DFT results

Q: What does ωB97M-V/SMD//B3LYP-D4 with no outer waters give for aqueous C2H4O7P2⁴⁻ (singlet, protonated at alcohol O; ligand, in any protonation state: 1-hydroxyethane-1,1-diphosphonate)?
A: The HOMO energy is -8.536 eV, the E(LUMO) (may correspond to a diffuse state) is 1.240 eV, the continuum solvation energy is -3119.6 kJ mol⁻¹ and the dipole moment (origin at the center of mass) is 9.44 D.

Q: What does ωB97M-V/SMD//B3LYP-D4 with no outer waters give for aqueous-phase [In(C6H4O2)(H2O)4]+ (octahedral, singlet, ligand bound by 2 phenolic O; ligand, in any protonation state: catecholate)?
A: The HOMO energy is -7.536 eV, the E(LUMO) (may correspond to a diffuse state) is 0.086 eV, the continuum solvation energy is -461.4 kJ mol⁻¹ and the dipole moment (origin at the center of mass) is 21.34 D.